Simulation summary

Formula  Symmetry  Case  Functional  Remark  Result
AlB$_{4}$NP$_{4}$  R3m  P = 10 GPa  EV93  -  electronic density of states near the Fermi level (within about 0.2 eV) 0.181 states/eV per atom
HfTaC2  R-3m  -3% biaxial strain in the (10-10) plane, other dimensions held  PBEsol  -  electronic density of states near the Fermi level (within about 0.2 eV) 0.260 states/eV per atom; mean magnitude of the group velocity on the Fermi surface 7.603 10⁵ m/s; total energy per atom referenced to zero strain 52.09 meV atom⁻¹; average in-plane stress (tensile positive) -25.80 GPa
Zr$_{2}$CoNiSi$_{2}$ (zirconium cobalt nickel silicide)  C2/m  -  OFR2  -  electronic density of states near the Fermi level (within about 0.2 eV) 0.586 states/eV per atom
Ta$_{2}$GaCl$_{6}$ (tantalum gallium chloride)  C2/m  (001) plane strained biaxially by -1.5%, remaining dimensions unchanged  r2SCAN+rVV10  -  electronic density of states near the Fermi level (within about 0.2 eV) 0.123 states/eV per atom; total energy per atom referenced to zero strain 3.441 meV atom⁻¹; average in-plane stress (tensile positive) -1.362 GPa
Ti2MoN3  Immm  at 12 GPa  AM05  -  electronic density of states near the Fermi level (within about 0.2 eV) 0.430 states/eV per atom
Sc2Ni2Zn  Immm  -1.5% biaxial strain in the (010) plane  r²SCAN  -  electronic density of states near the Fermi level (within about 0.2 eV) 0.605 states/eV per atom; total energy per atom referenced to zero strain 4.761 meV atom⁻¹; average in-plane stress (tensile positive) -3.032 GPa
intermetallic Au$_{2}$CuIn  Pmmn  -  HISS  -  electronic density of states near the Fermi level (within about 0.2 eV) 0.259 states/eV per atom
intermetallic Pd$_{2}$Au$_{3}$AgIn$_{3}$  P$\bar{6}$2m  -  r2SCAN+rVV10  doubtful  electronic density of states near the Fermi level (within about 0.2 eV) 0.320 states/eV per atom